PtIrTaTiSi2 (space group Pmm2, orthorhombic) was studied in PBEsol, where its volume equals 17 Å³ per atom.

Sc4AsSe3 (space group I4/mmm, tetragonal) was studied in PBEsol, where its resistivity ρ at 300 K equals 27 μΩ-cm.

SnGa3LiP4 (space group P3m1, trigonal) was studied in r²SCAN+rVV10, where its G-modulus equals 27 GPa and its Young's modulus E equals 70 GPa.

MoBi2O6 (space group Pca21, orthorhombic) was studied in PBEsol, at 0 K, by one route, where its spontaneous electric polarisation (P_s) equals 75.7 μC/cm2.

Within r²SCAN+U, WSr2O5 (space group Pna21, orthorhombic) is found to have a D_calc of 6.62 g/cm^3 and an E_compound − E_competing phases of 13 meV atom⁻¹.

Sb8Se3S9 (space group P-1, triclinic) was studied in r²SCAN+rVV10, where its G-modulus equals 16 GPa and its Young's modulus E equals 41 GPa.

Within r²SCAN+D4, NbSI2 (space group C2) is found to have a D_calc of 4.88 g/cm^3 and an E_compound − E_competing phases of 132 meV atom⁻¹.

Within r²SCAN+rVV10, InPd (space group P6/mmm, hexagonal) is found to have an ω_p,a of 3.49 eV, a plasma frequency ω_p along b of 3.49 eV, an intraband plasma frequency for c-axis polarisation of 8.30 eV and a highest Drude plasma frequency along any direction of 8.30 eV.

Within r²SCAN, a (10-12)-oriented surface of InSc2P (space group P63/mmc, hexagonal) is found to have a work function φ of 3.2 eV.

Within r²SCAN, the (110) surface of Tc5Si3 (space group P4/mmm) is found to have a work function φ of 4.5 eV.

NiHoSrH5 (space group P21/c, monoclinic) was studied in r²SCAN, where its enthalpy of formation equals -0.6 eV/atom.

ThPd6O8 (space group Fm-3m, cubic) was studied in HSE06, where its calculated E_gap equals 2.6 eV.